At the r²SCAN+rVV10 level, TiCl4 on the clean (001) surface of tetragonal β-Mo2N-type W2N (non-dissociative adsorption, θ = 0.68 nm⁻²) (remark: this method missed its lab check; the surface is metastable, as it has a lower form) shows an energy of adsorption, negative when adsorption is favorable of -5.45 eV.

According to r2SCAN meta-GGA, wurtzite-type GaN with Sc substituting 25% of the cations in c-axis-oriented columns (monodomain state, Ga36Sc12N48 cell at its equilibrium lattice parameters) (remark: not checked against measurements) has an e33 of 1.32 C/m², an e31 of -0.46 C/m², an e15 of -0.26 C/m² and an effective piezoelectric stress coefficient e31,f of a clamped film of -0.99 C/m².